First-principles data

4H-silicon carbide, Be–P complex (Be_{Si}–P_{C}), minimum-energy configuration at every charge state by HSE (remark: the spin is unsure; a charge isn't stable at this strain; not checked against measurements) -> formation enthalpy change of the defect in charge state +1 with +2% equibiaxial strain in the (001) plane, Fermi energy at the valence-band edge -178 meV